First-principles data

fcc Cu Σ9 (114)[1-10] symmetrical tilt grain boundary with P impurity, solute on the Cu site 3.0 Å away from the interface plane, boundary area of 1.08 nm² per solute atom; r2SCAN (remark: this method missed its lab check); solute segregation energy, referenced to a substitutional site in bulk Cu (negative values favour segregation) -0.20 eV